Computed values

RaSr2In6O12 (P-6); r2SCAN meta-GGA; theoretical bandgap: 2.5 eV
In2NpCl6 (P4_2/mnm); r2SCAN+U; E_above_hull: 138 meV atom⁻¹; mass per unit volume: 3.46 g/cc
Cs3Rb2NpO6 (C2/m); r2SCAN meta-GGA; electronic band gap at the r2SCAN level without SOC: 1.54 eV
CsRbFe2Se4 (C2); r2SCAN+rVV10; total magnetic moment per atom: 0.0 Bohr magnetons per atom
CaMn6Ge6 (P6/mmm); r2SCAN meta-GGA; Mn 3d orbital occupancy per atom: 5.9; occupied Mn 3d band center relative to the Fermi level: -2.21 eV; Ge 4s orbital occupancy per atom: 1.5; occupied Ge 4s band center relative to the Fermi level: -8.96 eV; Ge 4p orbital occupancy per atom: 3.0; occupied Ge 4p band center relative to the Fermi level: -3.48 eV
Ti2Ir3Zn (P4/mmm); r2SCAN meta-GGA; Vzz at the Ti nucleus: 0.66 ×10²¹ V/m²; asymmetry parameter of the electric field gradient at Ti: 0.00; size of the Ti NMR quadrupolar coupling CQ: 3.92 MHz; maximum titanium nuclear quadrupole resonance (NQR) frequency: 0.840 MHz; Vzz at the Zn nucleus: -0.94 ×10²¹ V/m²; asymmetry parameter of the electric field gradient at Zn: 0.00
MnPd14Bi (P4/mmm); r2SCAN meta-GGA; ρλ along the worst axis: 13.4 ×10⁻¹⁶ Ω m²; spin polarization P of the electric current: 3 %
SnTaS4 (C2/m); r2SCAN+rVV10; L* (CIELAB colour): 64; a*: 1; CIELAB b*: 1; chroma C*: 2
La6Ni4RuAl3Sn (P-6m2); r2SCAN meta-GGA; average Bader volume of La: 24.4 Å^3; average Bader volume of Ni: 20.0 Å^3; average Bader volume of Ru: 23.2 Å^3; average Bader volume of Al: 16.3 Å^3; average Bader volume of Sn: 42.0 Å^3
HfNbCu (P4/nmm); r2SCAN meta-GGA; ρλ along the worst axis: 19.7 ×10⁻¹⁶ Ω m²
CsTl2CeBr6 (P2_1/c); r2SCAN+U; theoretical direct band gap: 2.15 eV; theoretical E_gap with SO coupling: 2.06 eV
SrPt2Al4 (Pnma); r2SCAN meta-GGA; atomic volume: 18 Å³ per atom
ScIr3B3 (P63/m); r2SCAN meta-GGA; atomic volume: 12 Å³ per atom
Ba2Ag2Br (R-3m); r2SCAN+rVV10; average interband ε₂ between 800 and 2500 nm: 12
Ca5Bi3O12 (P-62m); r2SCAN meta-GGA; density of states at the Fermi energy: 0.14 per eV per atom
Ni4Cu3Ge (Pmma); r2SCAN meta-GGA; average net Bader charge per Ni atom: -0.07 e; average net Bader charge per Cu atom: 0.04 e; average net Bader charge per Ge atom: 0.15 e
La3PdIn5 (P-62m); r2SCAN meta-GGA (remark: metallic, and in good metals electrons carry most of the heat); B/G: 1.70; longitudinal sound velocity: 3.84 km/s; shear-wave speed cs: 2.20 km/s; average acoustic velocity: 2.45 km/s; Debye temperature (ΘD): 243 K; glass limit of κ_lat: 0.51 W/(m K)
PbRhPuO6 (P-31c); r2SCAN+U; average net Bader charge per Pb atom: 1.57 e; average net Bader charge per Rh atom: 1.47 e; average net Bader charge per Pu atom: 2.67 e; average net Bader charge per O atom: -0.95 e
Sr3CaAu (Cm); r2SCAN meta-GGA; d ln M/d ln V: -0.04; B: 17.0 GPa
Lu2In (P6_3/mmc); r2SCAN meta-GGA; shear elastic modulus: 36.1 GPa; Young modulus: 91.1 GPa; ν: 0.26; mass per unit volume: 9.91 g/cc; B: 63.6 GPa; universal elastic anisotropy index: 0.43
SrCoZr2N4 (Cmcm); r2SCAN meta-GGA; E(VB) − E(VB−1) in the spin channel of the valence-band maximum: 0.00 eV
InSn2VCl8 (P-1); r2SCAN+U+rVV10; total magnetic moment per atom: 0.2 Bohr magnetons per atom
K2HgTiO4 (C2); HSE06 hybrid DFT; theoretical direct band gap: 4.65 eV; theoretical E_gap with SO coupling: 3.81 eV; theoretical lowest direct bandgap including spin-orbit interaction: 4.63 eV
Sc2Pd6Pt (Fmmm); r2SCAN meta-GGA; Sc 3d orbital occupancy per atom: 1.7; occupied Sc 3d band center relative to the Fermi level: -2.75 eV; Pd 4d orbital occupancy per atom: 9.3; occupied Pd 4d band center relative to the Fermi level: -2.73 eV; Pt 5d orbital occupancy per atom: 9.0; occupied Pt 5d band center relative to the Fermi level: -3.36 eV
CsY2Ag3S5 (Cmcm); r2SCAN meta-GGA; mh* along a: 0.39 m_e; c-axis hole effective mass: 1.4 m_e; hole effective mass along the b axis: 2.1 m_e
Rb2K2OI2 (I4/mmm); r2SCAN with spin–orbit coupling; spin-orbit-induced spin splitting in the valence band: 0.00 meV; α (VB spin splitting): 0.00 eV Å; conduction-band spin splitting: 0.00 meV; conduction-band spin-splitting coefficient α: 0.00 eV Å
Mn3Fe2Ti(PO4)6 (P1); r2SCAN+U; formation energy: -2.3 eV atom⁻¹
half-Heusler TaRuSb; r2SCAN meta-GGA; density of states effective mass for electrons: 0.71 m_e; conduction-band effective DOS at 300 K: 1.5e+19 per cm³; splitting between the lowest and second-lowest conduction bands: 1.04 eV; hole effective mass mh*: 0.70 m_e; valence-band density-of-states effective mass: 2.8 m_e; VB effective density of states at 300 K: 1.2e+20 per cm³
CuCo3(PO4)4 (Pm); r2SCAN+U shifted to the HSE06 gap; 589 nm refractive index along an indicatrix axis inclined at 20° to a: 2.15; refractive index nb at 589 nm: 2.66; n(589 nm) at 22° from c: 2.84
La6RhIr2Pd (R3); r2SCAN meta-GGA; L* (CIELAB colour): 72; a*: -1; CIELAB b*: -1; chroma C*: 1
C12H40As2Mn3N8S8 (P-1); r2SCAN+rVV10; E(VB) − E(VB−1) in the spin channel of the valence-band maximum: 0.12 eV
Th2IrCl2 (C2/m); r2SCAN+rVV10; closest Th–Ir contact distance: 2.80 angstrom; closest Th–Cl contact distance: 3.00 angstrom